Simulation summary

r²SCAN gives neutral V_Hf in HfTi₂C (Cmmm) (periodic cell with 36 atoms) a density of states N(E) averaged over approximately EF ± 0.4 eV of 0.840 states/eV per atom. HSE06 predicts that Al substituting for Ga (site 2 of 2) in VGa3 (I4/mmm) (1 in 27) has a density of states N(E) averaged over approximately EF ± 0.4 eV of 0.151 states/eV per atom. r2SCAN+rVV10 gives La₅Pt₂Sn (Fmmm) a density of states N(E) averaged over approximately EF ± 0.4 eV of 0.928 states/eV per atom. BEEF-vdW predicts that Mn_Mo in rhombohedral molybdenum diboride (1/8 substitution) has a density of states N(E) averaged over approximately EF ± 0.4 eV of 0.320 states/eV per atom.